First-principles data

Calculations on a free-standing (110) film of 8 cation layers cut from monoclinic (P21/c) Hf0.5Zr0.5O2 (Hf and Zr in alternate planes, with 3 × (O replaced by 2 F) on each face per 38 Å² cell) with r2SCAN+rVV10 (remark: not checked against measurements) yield an interlayer separation Δz between cation planes 7 and 8 (plane 1 on the higher-vacuum-level side) of 1.589 angstrom.

With r2SCAN+rVV10, we obtain for a free-standing (011) slab of polar orthorhombic (Pca21) HfO2 with 8 cation layers (c-axis polarization, per 37 Å² cell: 2 extra OH⁻ on the positive side, 2 extra H⁺ on the negative side) (remark: not checked against measurements; it may have no barrier to the lower form; only metastable) a cation sublattice layer spacing L7–L8 (L1 at the positive face of the polarization P) of 1.693 angstrom.

With r2SCAN+rVV10, we obtain for an isolated slab with 8 metal-atom layers built from bulk P42/nmc ZrO2 in the (100) orientation (Miller indices referred to a 3.6 × 3.6 × 5.2 Å cell, NH substituted for O, 3 per 37 Å² surface cell on each side) (remark: not checked against measurements; it may have no barrier to the lower form; sensitive to the arrangement of H; only metastable) an interlayer separation Δz between cation planes 7 and 8 (plane 1 on the higher-vacuum-level side) of 1.527 angstrom.